DFT results

DFT (r2SCAN) run on tetragonal HfVSi (P4/nmm) finished: Drude plasma frequency = 3.82 eV, root-mean-square Fermi velocity = 4.86 ×10⁵ m/s, figure of merit ρ0λ = 16.9 ×10⁻¹⁶ Ω m², lowest plasma frequency ωp = 2.83 eV, maximum Drude plasma frequency = 4.23 eV, figure of merit ρλ along the optimal transport axis = 13.9 ×10⁻¹⁶ Ω m²
DFT (r2SCAN) run on hexagonal Ca2Mg6Ge3 (P-62m) finished: Drude plasma frequency = 2.55 eV, root-mean-square Fermi velocity = 4.61 ×10⁵ m/s, figure of merit ρ0λ = 36.8 ×10⁻¹⁶ Ω m², lowest plasma frequency ωp = 1.92 eV, maximum Drude plasma frequency = 3.50 eV, figure of merit ρλ along the optimal transport axis = 20.9 ×10⁻¹⁶ Ω m²
DFT (r2SCAN) run on tetragonal Ca2Ni3IrSn4 (P-4m2) finished: Drude plasma frequency = 3.81 eV, root-mean-square Fermi velocity = 5.09 ×10⁵ m/s, figure of merit ρ0λ = 18.1 ×10⁻¹⁶ Ω m², lowest plasma frequency ωp = 3.03 eV, maximum Drude plasma frequency = 4.15 eV, figure of merit ρλ along the optimal transport axis = 14.9 ×10⁻¹⁶ Ω m²
DFT (r2SCAN) run on orthorhombic Rh4GaAs (Pmc21) finished: Drude plasma frequency = 2.45 eV, root-mean-square Fermi velocity = 1.98 ×10⁵ m/s, figure of merit ρ0λ = 18.1 ×10⁻¹⁶ Ω m², lowest plasma frequency ωp = 2.30 eV, maximum Drude plasma frequency = 2.58 eV, figure of merit ρλ along the optimal transport axis = 16.9 ×10⁻¹⁶ Ω m²
DFT (r2SCAN) run on tetragonal YTaRh2 (P4/mmm) finished: Drude plasma frequency = 4.18 eV, root-mean-square Fermi velocity = 3.98 ×10⁵ m/s, figure of merit ρ0λ = 12.8 ×10⁻¹⁶ Ω m², lowest plasma frequency ωp = 2.57 eV, maximum Drude plasma frequency = 4.79 eV, figure of merit ρλ along the optimal transport axis = 10.1 ×10⁻¹⁶ Ω m²
DFT (r2SCAN) run on orthorhombic Sc4AuGeO (Cmcm) finished: Drude plasma frequency = 1.84 eV, root-mean-square Fermi velocity = 2.09 ×10⁵ m/s, figure of merit ρ0λ = 36.0 ×10⁻¹⁶ Ω m², lowest plasma frequency ωp = 1.22 eV, maximum Drude plasma frequency = 2.24 eV, figure of merit ρλ along the optimal transport axis = 27.1 ×10⁻¹⁶ Ω m²
DFT (r2SCAN) run on NiCu3 (R-3m) finished: Drude plasma frequency = 6.48 eV, root-mean-square Fermi velocity = 6.17 ×10⁵ m/s, figure of merit ρ0λ = 7.41 ×10⁻¹⁶ Ω m², lowest plasma frequency ωp = 6.44 eV, maximum Drude plasma frequency = 6.56 eV, figure of merit ρλ along the optimal transport axis = 6.49 ×10⁻¹⁶ Ω m²
DFT (r2SCAN) run on orthorhombic HfTi2N3 (Immm) finished: Drude plasma frequency = 6.85 eV, root-mean-square Fermi velocity = 6.82 ×10⁵ m/s, figure of merit ρ0λ = 7.46 ×10⁻¹⁶ Ω m², lowest plasma frequency ωp = 5.88 eV, maximum Drude plasma frequency = 7.80 eV, figure of merit ρλ along the optimal transport axis = 5.93 ×10⁻¹⁶ Ω m²
DFT (r2SCAN) run on hexagonal Ca2Au3Zn6 (P-62m) finished: Drude plasma frequency = 4.97 eV, root-mean-square Fermi velocity = 7.35 ×10⁵ m/s, figure of merit ρ0λ = 15.6 ×10⁻¹⁶ Ω m², lowest plasma frequency ωp = 4.30 eV, maximum Drude plasma frequency = 6.10 eV, figure of merit ρλ along the optimal transport axis = 10.8 ×10⁻¹⁶ Ω m²
DFT (r2SCAN) run on tetragonal Sc2MgBi (P4/mmm) finished: Drude plasma frequency = 0.83 eV, root-mean-square Fermi velocity = 2.18 ×10⁵ m/s, figure of merit ρ0λ = 205 ×10⁻¹⁶ Ω m², lowest plasma frequency ωp = 0.76 eV, maximum Drude plasma frequency = 0.96 eV, figure of merit ρλ along the optimal transport axis = 182 ×10⁻¹⁶ Ω m²
DFT (r2SCAN) run on tetragonal SrY2Ga2 (P4/mbm) finished: Drude plasma frequency = 2.22 eV, root-mean-square Fermi velocity = 3.18 ×10⁵ m/s, figure of merit ρ0λ = 34.6 ×10⁻¹⁶ Ω m², lowest plasma frequency ωp = 1.27 eV, maximum Drude plasma frequency = 3.40 eV, figure of merit ρλ along the optimal transport axis = 16.3 ×10⁻¹⁶ Ω m²
DFT (r2SCAN) run on La12Co6Si (Im-3) finished: Drude plasma frequency = 1.81 eV, root-mean-square Fermi velocity = 2.26 ×10⁵ m/s, figure of merit ρ0λ = 37.8 ×10⁻¹⁶ Ω m², charge-current spin polarization Pj = 13 %
DFT (r2SCAN) run on tetragonal Y4Ni3Ru (P4/mmm) finished: Drude plasma frequency = 4.74 eV, root-mean-square Fermi velocity = 5.95 ×10⁵ m/s, figure of merit ρ0λ = 13.3 ×10⁻¹⁶ Ω m², lowest plasma frequency ωp = 4.38 eV, maximum Drude plasma frequency = 5.39 eV, figure of merit ρλ along the optimal transport axis = 10.6 ×10⁻¹⁶ Ω m²
DFT (r2SCAN) run on cubic MgNiIrSn (F-43m) finished: Drude plasma frequency = 5.94 eV, root-mean-square Fermi velocity = 5.95 ×10⁵ m/s, figure of merit ρ0λ = 9.08 ×10⁻¹⁶ Ω m²
DFT (r2SCAN) run on tetragonal Zr2Rh2Cu2InAl (P-4m2) finished: Drude plasma frequency = 3.84 eV, root-mean-square Fermi velocity = 3.75 ×10⁵ m/s, figure of merit ρ0λ = 12.9 ×10⁻¹⁶ Ω m²
DFT (r2SCAN) run on tetragonal HfTiCu2Sn4 (P4mm) finished: Drude plasma frequency = 3.99 eV, root-mean-square Fermi velocity = 4.53 ×10⁵ m/s, figure of merit ρ0λ = 15.1 ×10⁻¹⁶ Ω m², lowest plasma frequency ωp = 3.30 eV, maximum Drude plasma frequency = 4.29 eV, figure of merit ρλ along the optimal transport axis = 13.5 ×10⁻¹⁶ Ω m²
r2SCAN+U run on trigonal LiTl3Mn2Cl9 (P-3m1) finished: Drude plasma frequency = 0.89 eV, root-mean-square Fermi velocity = 2.42 ×10⁵ m/s, figure of merit ρ0λ = 156 ×10⁻¹⁶ Ω m², lowest plasma frequency ωp = 0.61 eV, maximum Drude plasma frequency = 1.01 eV, figure of merit ρλ along the optimal transport axis = 126 ×10⁻¹⁶ Ω m²
DFT (r2SCAN) run on cubic ScNi4In (F-43m) finished: Drude plasma frequency = 3.54 eV, root-mean-square Fermi velocity = 2.96 ×10⁵ m/s, figure of merit ρ0λ = 12.0 ×10⁻¹⁶ Ω m²
DFT (r2SCAN) run on tetragonal Co2NiSi2 (P4/mbm) finished: Drude plasma frequency = 3.31 eV, root-mean-square Fermi velocity = 2.93 ×10⁵ m/s, figure of merit ρ0λ = 14.0 ×10⁻¹⁶ Ω m², lowest plasma frequency ωp = 2.74 eV, maximum Drude plasma frequency = 4.23 eV, figure of merit ρλ along the optimal transport axis = 8.79 ×10⁻¹⁶ Ω m²
DFT (r2SCAN) run on monoclinic V3RuIr6 (P21/m) finished: Drude plasma frequency = 3.13 eV, root-mean-square Fermi velocity = 3.07 ×10⁵ m/s, figure of merit ρ0λ = 17.5 ×10⁻¹⁶ Ω m², lowest plasma frequency ωp = 2.83 eV, maximum Drude plasma frequency = 3.66 eV, figure of merit ρλ along the optimal transport axis = 13.3 ×10⁻¹⁶ Ω m²
DFT (r2SCAN) run on tetragonal Sc4Ag3 (I4/mmm) finished: Drude plasma frequency = 3.53 eV, root-mean-square Fermi velocity = 4.23 ×10⁵ m/s, figure of merit ρ0λ = 18.1 ×10⁻¹⁶ Ω m², lowest plasma frequency ωp = 2.17 eV, maximum Drude plasma frequency = 4.04 eV, figure of merit ρλ along the optimal transport axis = 13.8 ×10⁻¹⁶ Ω m²
DFT (r2SCAN) run on orthorhombic Y2Pd5Ge3 (Cmc21) finished: Drude plasma frequency = 2.35 eV, root-mean-square Fermi velocity = 3.13 ×10⁵ m/s, figure of merit ρ0λ = 29.7 ×10⁻¹⁶ Ω m², lowest plasma frequency ωp = 1.13 eV, maximum Drude plasma frequency = 3.39 eV, figure of merit ρλ along the optimal transport axis = 15.2 ×10⁻¹⁶ Ω m²
r2SCAN+rVV10 run on monoclinic Ba4AuBi2As2 (C2/m) finished: Drude plasma frequency = 1.73 eV, root-mean-square Fermi velocity = 6.75 ×10⁵ m/s, figure of merit ρ0λ = 112 ×10⁻¹⁶ Ω m², lowest plasma frequency ωp = 0.22 eV, maximum Drude plasma frequency = 2.95 eV, figure of merit ρλ along the optimal transport axis = 38.7 ×10⁻¹⁶ Ω m²
DFT (r2SCAN) run on tetragonal Ba2Ag3ZnIn4 (P-4m2) finished: Drude plasma frequency = 4.42 eV, root-mean-square Fermi velocity = 6.00 ×10⁵ m/s, figure of merit ρ0λ = 16.0 ×10⁻¹⁶ Ω m², lowest plasma frequency ωp = 3.03 eV, maximum Drude plasma frequency = 4.97 eV, figure of merit ρλ along the optimal transport axis = 12.4 ×10⁻¹⁶ Ω m²
DFT (r2SCAN) run on hexagonal Ta2BP (P63/mmc) finished: Drude plasma frequency = 3.29 eV, root-mean-square Fermi velocity = 5.28 ×10⁵ m/s, figure of merit ρ0λ = 25.7 ×10⁻¹⁶ Ω m², lowest plasma frequency ωp = 3.00 eV, maximum Drude plasma frequency = 3.78 eV, figure of merit ρλ along the optimal transport axis = 23.5 ×10⁻¹⁶ Ω m²
DFT (r2SCAN) run on tetragonal Fe2AlGe (P4/mmm) finished: Drude plasma frequency = 4.07 eV, root-mean-square Fermi velocity = 3.51 ×10⁵ m/s, figure of merit ρ0λ = 11.3 ×10⁻¹⁶ Ω m², lowest plasma frequency ωp = 3.23 eV, maximum Drude plasma frequency = 4.44 eV, figure of merit ρλ along the optimal transport axis = 9.41 ×10⁻¹⁶ Ω m²
DFT (r2SCAN) run on cubic CaLaPdZn (F-43m) finished: Drude plasma frequency = 4.63 eV, root-mean-square Fermi velocity = 5.32 ×10⁵ m/s, figure of merit ρ0λ = 12.7 ×10⁻¹⁶ Ω m²
r2SCAN+rVV10 run on monoclinic Sr8NiCu2 (C2/m) finished: Drude plasma frequency = 1.78 eV, root-mean-square Fermi velocity = 2.92 ×10⁵ m/s, figure of merit ρ0λ = 48.9 ×10⁻¹⁶ Ω m², lowest plasma frequency ωp = 1.60 eV, maximum Drude plasma frequency = 1.89 eV, figure of merit ρλ along the optimal transport axis = 43.3 ×10⁻¹⁶ Ω m²
r2SCAN+rVV10 run on monoclinic Ag2AuTe2 (C2/m) finished: Drude plasma frequency = 4.55 eV, root-mean-square Fermi velocity = 8.00 ×10⁵ m/s, figure of merit ρ0λ = 20.6 ×10⁻¹⁶ Ω m², lowest plasma frequency ωp = 1.35 eV, maximum Drude plasma frequency = 5.68 eV, figure of merit ρλ along the optimal transport axis = 14.3 ×10⁻¹⁶ Ω m²
DFT (r2SCAN) run on cubic La6Mg23As (Fm-3m) finished: Drude plasma frequency = 2.01 eV, root-mean-square Fermi velocity = 2.27 ×10⁵ m/s, figure of merit ρ0λ = 32.2 ×10⁻¹⁶ Ω m²
DFT (r2SCAN) run on monoclinic Ta2V4C3As3 (C2/c) finished: Drude plasma frequency = 2.37 eV, root-mean-square Fermi velocity = 2.45 ×10⁵ m/s, figure of merit ρ0λ = 22.4 ×10⁻¹⁶ Ω m², lowest plasma frequency ωp = 2.25 eV, maximum Drude plasma frequency = 2.43 eV, figure of merit ρλ along the optimal transport axis = 20.2 ×10⁻¹⁶ Ω m²
DFT (r2SCAN) run on ScSi3 (Cmcm) finished: Drude plasma frequency = 5.34 eV, root-mean-square Fermi velocity = 7.71 ×10⁵ m/s, figure of merit ρ0λ = 14.0 ×10⁻¹⁶ Ω m², lowest plasma frequency ωp = 3.52 eV, maximum Drude plasma frequency = 6.13 eV, figure of merit ρλ along the optimal transport axis = 10.9 ×10⁻¹⁶ Ω m²